{"formula": "hydroxylated anatase TiO₂(001) surface (4.7 terminal OH/nm²)", "case": "Cl atom (bonded to Ti; accepting an H bond from O; one of 2 alike) of intact adsorbed TiCl4, adsorbed at a surface density of 0.78 × 10¹⁴ per cm²", "xc": "r²SCAN on r²SCAN+rVV10 geometries", "remark": "the real surface's full reconstruction is left out; a bond of the surface opens", "ground-state partial charge on Cl from Bader analysis [e]": -0.58, "final-state partial charge on Cl from Bader analysis, including the charge of the core hole [e]": 0.08, "number of electrons gained by the adsorbate on core-hole formation from Bader analysis, which overestimates the charge transfer": 0.22}